Simulation summary

crystal; symmetry; method; calculated least direct gap [eV]
Al2Ba8Mg2O30OsSr2Ta2W3; Immm; r²SCAN+U; 0.48